Calculated properties

Crystal	Symmetry	Functional	Result
Na2Li2ZrO4	C2/m, no. 12	r²SCAN shifted to the HSE06 gap	static refractive index n(0) 1.75; clamped-ion dielectric permittivity ε(∞) 3.06; 589 nm refractive index 1.78; zero-frequency electronic birefringence Δn(0) 0.109; birefringence Δn at 589 nm 0.119; Abbe number V_d 35
BaCuAsF	P4/nmm, no. 129	r2SCAN	reflectance trough wavelength 450 nm; reflectivity at the dip 18 %